Calculated properties

- B3 BeTe: PBEsol on HSE06 bands with spin–orbit coupling electron mobility (directional average, 300 K) 376.6 cm2/V·s, mean μ<sub>e</sub> in the strained plane at 300 K 376.6 cm2/V·s, μ<sub>e</sub> at 300 K (⊥ strained plane) 376.6 cm2/V·s, hole mobility μ<sub>h</sub> at 300 K (averaged over directions) 503.1 cm2/V·s, ⟨μ<sub>h</sub>⟩ in the strained plane (300 K) 503.1 cm2/V·s, hole mobility perpendicular to the strained plane at 300 K 503.1 cm2/V·s; vs measured: hole mobility 20 cm²/(V s) (zincblende, 298 K)
- Sn<sub>3</sub>ZrSSe<sub>7</sub> (space group P3m1, no. 156): r2SCAN+D3(BJ) D<sub>calc</sub> 5.567 g cm⁻³, mean distance to the closest neighbouring atom 2.685 Å, unit cell dimension a 3.795 Å, unit-cell parameter c 24.69 Å, avg. NN distance at the Zr site (6 neighbors) 2.691 Å
- AuIn<sub>3</sub>P<sub>4</sub> (space group I-42m, no. 121): DFT-PBEsol formation energy from the elements -0.02 eV/atom
- Al<sub>4</sub>SrO<sub>7</sub> (space group C2/c, no. 15), +1% strain applied along the [010] axis: DFT-PBEsol calculated minimum direct band gap 3.755 eV; vs measured: Al4SrO7 (C2/c): optical gap 5.11 eV (powder, doped with 15% Dy3+, combustion synthesis, UV absorption)
- Na5Li3S4 (space group Pm): DSH calculated VBM–CBM gap 4.76 eV
- NbScS<sub>4</sub> (space group P2/c, no. 13): DFT-HSE06 formation energy from the elements -1.31 eV/atom
- Sn<sub>2</sub>BeMgP<sub>4</sub> (space group I-4, no. 82): HSEsol calculated VBM–CBM gap 1.80 eV
- B<sub>6</sub>N<sub>2</sub>P<sub>2</sub>SbAs (space group P1, no. 1): PET-MAD-S 1.6 (machine-learned potential) formation energy from the elements -0.19 eV/atom
- Na2TlPSe4 (space group I-42m): AM05 formation energy from the elements -0.61 eV/atom
- ZrTaNb2 (space group Fm-3m): DFT-r2SCAN (remark: without LO-TO splitting) top zone-centre optical mode 184 cm-1
- Cd3Al3Sb3S2O (space group Cm): DFT-r2SCAN formation energy from the elements -0.67 eV/atom
- Ga<sub>4</sub>Pt<sub>2</sub>MgSr (space group Amm2, no. 38): PET-OMat-S (machine-learned potential) volume 19.6 Å^3/atom